First-principles data

compound & symmetry & theory & remark & energy relative to the composition-weighted average of Cu$_{2}$HgSiS$_{2}$Se$_{2}$ and Cu$_{2}$HgSiS$_{2}$Te$_{2}$ in their C2 forms [meV atom⁻¹] \\
\hline
triclinic Cu$_{2}$HgSiS$_{2}$TeSe & P1, No. 1 & PBEsol+D3(BJ) & doubtful: it includes the strain energy of another functional's geometry & 6.059 \\